Computed values

ordered MoSe0.5S1.5 (P3m1), calculated at 600 K by r²SCAN+rVV10 => median speed (heat carriers along the worst direction) 1.6 km/s, median lifetime (heat carriers along the worst direction) 46 ps